[r2SCAN meta-GGA] Pd2Ni6N [Fm-3m]: formation energy = 0.06 eV per atom
[HSE06 hybrid DFT] CaTiO3 [R-3], neutral missing O atom, 40-atom cell, from the pure elements: formation energy = 5.95 eV
[r2SCAN-L] Zr4NS [I41md]: density of states within about 0.4 eV of the Fermi level = 0.530 states/eV per atom
[r2SCAN meta-GGA] Nb5V2CN6 [P3m1]: density of states within about 0.4 eV of the Fermi level = 0.298 states/eV per atom
[r2SCAN+SOC] Nb2WMo [P4/mmm], neutral C at an interstitial site, 32-atom cell: density of states within about 0.4 eV of the Fermi level = 0.593 states/eV per atom
[DFT-LDA] ScGa3Al2N6 [R3], neutral Ga interstitial, 48-atom cell: calculated gap between filled and empty levels = 0.000 eV
[r2SCAN meta-GGA] BaAg2Al, (11-20) surface slab, about 11 Å thick (on the ordered crystal's own axes): density of states within about 0.2 eV of the Fermi level = 0.733 states/eV per atom
[DFT-LDA] Cs2BaCd2O4 [C2/m], (010) surface, 5.9 Å film: surface energy = 0.71 J/m²
[DFT (PBEsol)] Mg12S10TeSe [C2] (remark: doubtful): hole mass (harmonic mean over directions) = 0.857 m_e
[r2SCAN meta-GGA] 4Ha-TaSe2: density of states within about 0.4 eV of the Fermi level = 0.634 states/eV per atom
[MACE-MPA-0+D3(BJ) (machine-learned potential)] Ca6Si2SO [C2/m]: formation energy = -1.29 eV per atom
[optPBE-vdW] MnFeNi6 [P4/mmm], neutral missing Ni atom (next to 4 Fe and 8 Ni), 32-atom cell, from the pure elements (remark: doubtful: it includes the strain energy of another functional's geometry): formation energy = 1.42 eV
[rVV10] TaSn3S6Se2 [Pm]: volume = 24.3 Å³ per atom
[HSEsol] double perovskite La2MnNiO6 [P21/c], (010) surface, 5.4 Å film: electron affinity = 4.23 eV
[PET-MAD-S 1.6 (machine-learned potential)] Au4In3Sb3 [P3m1], neutral Au vacancy (site 1 of 4), 30-atom cell, from the pure elements: formation energy = 0.28 eV
[HSE06 hybrid DFT] Ti2Si3C5 [I-4m2], Ge-for-C substitution (next to 2 Si and 2 Ti), 1 in 25: lattice constant a = 3.174 Å, lattice constant c = 23.07 Å, mean distance from the doped site to its 4 nearest neighbours = 2.341 Å, change in volume per atom = 2.542 %
[mTASK] PdTeO3 [P21/m], sheet, 2 layers: ionization potential = 4.33 eV
[HSE06 hybrid DFT] KFeSSe [P2], neutral missing Se atom, 32-atom cell: calculated widest gap near the Fermi level = 2.256 eV, calculated gap between filled and empty levels = 2.256 eV, net spin moment of the cell = 0.000 μB, largest spin moment on one atom = 3.725 μB
[r2SCAN meta-GGA] NbMnIrAl [F-43m], (110) surface, 4.3 Å film: net magnetic moment = 1.00 μB per atom
[HSE06 hybrid DFT] TiTa5 [P21/m], (010) surface, 9.2 Å film (remark: doubtful: it includes the strain energy of another functional's geometry): surface energy = 2.47 J/m²
[DFT (PBEsol)] NbW2 [P-3m1], (10-10) surface, 3.9 Å film: surface energy = 3.58 J/m²
[r2SCAN meta-GGA] tavorite-type LiFeSO4F, Te-for-S substitution, 1 in 4 (remark: doubtful: the moment doesn't fit the electron count, so bands are partly filled on this k-mesh): net spin moment of the cell = 0.929 μB, largest spin moment on one atom = 3.789 μB
[HSE06 hybrid DFT] Zr3Pd5 [P4/mmm], neutral missing Pd atom (site 1 of 3), 32-atom cell: density of states within about 0.4 eV of the Fermi level = 0.438 states/eV per atom
[PET-OMAD-S (machine-learned potential)] Nb3Ga2C [P4132], (001) surface, 7.0 Å film: surface energy = 2.45 J/m²
[DFT (PBEsol)] MgIr8, (110) surface slab, about 12 Å thick ({100} on the underlying cubic axes): density of states within about 0.2 eV of the Fermi level = 1.115 states/eV per atom
[PET-OMAD-S (machine-learned potential)] GaAl3As2PBi [Cm]: formation energy = -0.24 eV per atom
[TASK] BaSr2In3, (101) film, about 8 Å thick ({310} on the underlying cubic axes), with Tl for the outermost In: calculated band gap = 0.00 eV
[DFT (PBEsol)] Ba2ScZrO6 [Fm-3m], Hf substituting for Zr, 1 in 4: density of states within about 0.4 eV of the Fermi level = 0.716 states/eV per atom
[mBEEF] ScCu2AlGa2 [Cccm]: density of states within about 0.4 eV of the Fermi level = 0.290 states/eV per atom
[HSE06 hybrid DFT] Cs2Pd2CoS4 [Fmmm], neutral missing Cs atom, 36-atom cell: calculated gap between filled and empty levels = 1.358 eV, net spin moment of the cell = 5 μB, largest spin moment on one atom = 1.977 μB
[r2SCAN+rVV10] V4Al5 [I4/mmm]: density of states within about 0.2 eV of the Fermi level = 0.575 states/eV per atom
[r2SCAN meta-GGA] In3Ga5P2As6 [P1], Si-for-In substitution (site 3 of 3), 1 in 6 (remark: doubtful): substitution energy = 1.18 eV